Computed values

formula & space group & functional & result \\
\hline
La2Pd2O7 & Fd-3m & HSE06 & calculated Eg 2.08 eV \\
Zr₅Fe₄As₄ & R3m & r2SCAN & maximum atomic magnetic moment μ_max 1.80 μB; magnetization 0.00 T; abs((N_↑ − N_↓)/(N_↑ + N_↓)) at EF 0.00 %; magnetic energy difference ΔE = E_other − EFM (lowest-energy other order) -15 meV per magnetic atom \\